DFT results

| compound | system | functional | remark | out-of-plane polar cation–anion displacement in cation layer 1 [Å] | out-of-plane polar cation–anion displacement in cation layer 2 [Å] | out-of-plane polar cation–anion displacement in cation layer 3 [Å] | out-of-plane polar cation–anion displacement in cation layer 4 [Å] | out-of-plane polar cation–anion displacement in cation layer 5 [Å] | out-of-plane polar cation–anion displacement in cation layer 6 [Å] |
|---|---|---|---|---|---|---|---|---|---|
| shorted MIM capacitor with a wurtzite Al0.67Sc0.33N(0001) dielectric and Pt(111) electrodes | 8 cation planes thick, ordered alloy with zigzag chains of the rarer cation, fcc Pt strained to fit the film, single domain, with In in place of all the outermost cations at its top interface, polarized toward the top interface, planes counted from the interface that the polarization points away from | r²SCAN+rVV10 | not checked against measurements | 0.47 | 0.55 | 0.55 | 0.54 | 0.54 | 0.53 |